the (100) MgO₃Sn₂ surface (space group Pnma, #62) (top layer O, then O and Sn, from the bulk band edges) was studied in HSE06 hybrid DFT, where its electron affinity (EA) equals 2.98 eV. The (010) surface of C14H18Cu2N2O14 (space group P-1) (ending in H (out of HO) over CH (out of CuCHO), 2 H, C, HO2N, 2 H, ON (out of HO2N), C, half a plane of H and CuCHO, from the bulk band edges) was studied in HSE06 hybrid DFT, where its electron affinity (EA) equals 2.95 eV. Within r2SCAN meta-GGA, the (11-20) CaO₆SiTe surface (space group P312, #149) (top layer O, then O and O, from the bulk band edges) is found to have an electron affinity (EA) of 3.97 eV. the (331) half-Heusler RhSnTa surface (top layer a half layer of Ta, then Rh, from the bulk band edges) was studied in r2SCAN meta-GGA, where its electron affinity (EA) equals 3.92 eV. Within r2SCAN meta-GGA, the (011) surface of MgSn2F6 (space group P21/c) (ending in Sn over F, from the bulk band edges) is found to have an electron affinity (EA) of 2.62 eV. Within r2SCAN+rVV10, the (021) C₁₀H₈CdCl₂N₂ surface (space group Pban, #50) (top layer a half layer of H, then 2 C, from the bulk band edges) is found to have an electron affinity (EA) of 3.69 eV. As measured, CsI (Pm-3m) has an electron affinity of 0.1 eV. Within r2SCAN+rVV10, the (211) CsCl-type cesium iodide surface (top layer a half layer of CsI, then CsI, from the bulk band edges) is found to have an electron affinity (EA) of 0.93 eV. The (211) surface of Cu2MgO4 (space group I41/a) (ending in O over O and MgO, from the bulk band edges) was studied in HSE06 hybrid DFT, where its electron affinity (EA) equals 5.73 eV. The (10-10) surface of Cs3Bi2Br9 (space group P-3m1) (ending in 2 Br over CsBiBr, 2 Br and CsBiBr, from the bulk band edges) was studied in r2SCAN+rVV10, where its electron affinity (EA) equals 3.53 eV. Within r2SCAN meta-GGA, the (0001) F₆GaLiRb₂ surface (space group R-3m, #166) (top layer a half layer of Li, then RbF₃, from the bulk band edges) is found to have an electron affinity (EA) of -0.61 eV. the (10-17) ilmenite-type MnO₃Zn surface (top layer O, then ZnO and Mn, from the bulk band edges) was studied in HSE06 hybrid DFT, where its electron affinity (EA) equals 4.72 eV. Within HSE06 hybrid DFT, the (10-10) B₂BiFO₄ surface (space group P3₂, #145) (top layer O, then BiF (out of BiF₂) and B, from the bulk band edges) is found to have an electron affinity (EA) of 2.48 eV. the (-221) fibrous red phosphorus surface (top layer P (out of 6 P), then 3 P (out of 7 P), 4 P, 4 P (out of 7 P), 5 P (out of 6 P) and 8 P, from the bulk band edges) was studied in HSE06 hybrid DFT, where its electron affinity (EA) equals 3.69 eV. The (102) surface of BaCuTaSe4 (space group P21/m) (ending in Se (out of 3 Se) over Cu, Ta, Ba, Se, 2 Se (out of 3 Se) and 3 Se, from the bulk band edges) was studied in r2SCAN+rVV10, where its electron affinity (EA) equals 3.74 eV. the (10-10) strontium magnesium tantalate surface (space group P-3m1, #164) (top layer a half layer of SrMgO, then 2 O, from the bulk band edges) was studied in HSE06 hybrid DFT, where its electron affinity (EA) equals 0.96 eV. The (113) surface of alpha-HgI2 (space group P42/nmc) (ending in I over Hg, from the bulk band edges) was studied in HSE06 hybrid DFT, where its electron affinity (EA) equals 4.71 eV.